| formula | case | functional | remark | result |
|---|---|---|---|---|
| C on O's site with added H near the interface of amorphous SiO2 on amorphous InGaZnO4 (model 2) | 1.7 Å into the amorphous SiO2 from interface 1 | HISS | one site in one model; not checked against measurements | passivation reaction energy at the midgap Fermi level of amorphous InGaZnO4, chemical potential set by H2 molecules (negative if exothermic) -1.36 eV |
| O-deficient site (V_O) with added H close to the a-Al2O3/a-InGa3Zn2O8 interface | 2.6 Å deep in a-InGa3Zn2O8, measured from interface 1 | DFT-HSE06 | one site in one model; includes a wider rearrangement of the stack; a lower structure may be missing; the passivant doesn't stay bonded at the defect; not checked against measurements | passivation reaction energy at the midgap Fermi level of amorphous InGa3Zn2O8, chemical potential set by H2 molecules (negative if exothermic) -1.53 eV |
| O-deficient site (V_O) with added H close to the a-Al2O3/a-InGaZnO4 interface | 1.2 Å deep in a-Al2O3, measured from interface 1 | DFT-r2SCAN | one site in one model; includes a wider rearrangement of the stack; a lower structure may be missing; the passivant doesn't stay bonded at the defect; not checked against measurements | passivation reaction energy at the midgap Fermi level of amorphous InGaZnO4, chemical potential set by H2 molecules (negative if exothermic) -1.52 eV |